Calculated properties

O interstitial near the amorphous SiO2/amorphous InGaZnO4 interface, 1.2 Å into the amorphous InGaZnO4 from interface 1, bonded to 1 In + 1 O at charge +2, bonded to 2 Ga + 1 In at charge -2 by HSE (remark: one site in one model; a metastable level; the glass itself may hold the carrier; the defect moves or rebonds away from this site; this method missed its lab check) => transition level above valence band of amorphous InGaZnO4 (0/-1) 2.38 eV, transition level below conduction band of amorphous InGaZnO4 (0/-1) 0.24 eV, transition level above valence band of amorphous SiO2 (0/-1) 2.75 eV, transition level below conduction band of amorphous SiO2 (0/-1) 4.72 eV